First-principles data

## aqueous conversion of [Ag(C2H8N2)(H2O)2]⁺ (roughly tetrahedral, singlet, ligand bound by 2 amine N) to [Ag(C2H8N2)(H2O)]⁺ (trigonal planar, singlet, ligand bound by 2 amine N), balanced by liquid water; ligand, in any protonation state: ethylenediamine
PBE0-D3(BJ)/SMD//B3LYP-D4 with no outer waters results
remark: not checked against measurements
standard Gibbs energy change at 25 °C: -9.0 kJ mol⁻¹

## amorphous InGaZnO_x (In/Ga/Zn molar ratio 1/4/1), Zn atom (bonded to 4 O; 3.35 Å from the defect) at interstitial H (charge -1; as a hydroxyl; nearest metals Ga at 2.4 Å, In at 2.4 Å, Ga at 2.6 Å, Ga at 2.7 Å and Ga at 3.3 Å)
r2SCAN meta-GGA results
remark: such values missed their lab check; a learned potential made the glass; metals trap two of the electrons, and in HSE06 such forms are almost never as stable as charge +1; includes a lasting rearrangement of the glass
QCC C_Q for Zn-67: 15.3 MHz
ηQ: 0.68

## pair of neutral Nb and Re atoms in vacuum, lowest unrestricted SCF solution located
scalar-relativistic Hartree-Fock results
remark: unlike r2SCAN's
number of excess majority-spin electrons at a distance of 0.4 Å: 4

## (0001) surface of LaF3, reaction La* + 3 F* + 2 Zn(C2H5)2(g) → La vacancy + LaF(C2H5)2(g) + 2 ZnF(C2H5)(g) at a top La atom (originally bonded to 9 F), 1.33 nm² slab cell
rev-vdW-DF2//r2SCAN+rVV10 results
remark: r2SCAN+rVV10 missed its lab check on which materials etch
overall ΔE per removed atom: 8.30 eV

## lone sodium (Na) atom on free-standing pristine monolayer h-BN, lattice stretched 6% in both in-plane directions, in its adsorbed configuration
r2SCAN+rVV10 results
remark: this method missed its lab check
absolute out-of-plane displacement from the sheet mid-plane: 3.52 Å

## the 180° domain wall on (11-20) in wurtzite BN, the armchair inversion boundary
DFT (PBEsol) results
remark: not checked against measurements
domain wall energy per unit area: 941.9 mJ/m²
Peierls energy barrier for one-step translation of the whole domain wall: 947.4 mJ/m²
polarisation change across the domain wall: 426.7 μC/cm2

## In4AsP3 (P-43m), Al interstitial, alloy with an ordered atomic arrangement
DD-RSH-CAM + a hydrogenic model with r2SCAN's band mass results
remark: a lower state may be missing; this method missed its lab check
transition level ε(+/0) measured from the VBM: 1.18 eV
transition level ε(+/0) measured down from the CBM: 0.00 eV

## α-quartz SiO2 (P3221), C on O's site next to Mg on Si's site, charge 0, spin 1, about C1 symmetry, nucleus: O with 2 Si at 1.62 Å, 2.97 Å from the atom with the most spin
HSE06 hybrid DFT results
remark: the ground state is unsure
smallest-magnitude principal value of the ¹⁷O hyperfine tensor: -7.19 MHz
¹⁷O principal hyperfine coupling constant (middle by magnitude): -7.55 MHz
largest-magnitude principal value of the ¹⁷O hyperfine tensor: -10.4 MHz
core-polarisation term of the isotropic ¹⁷O HFCC: 0.59 MHz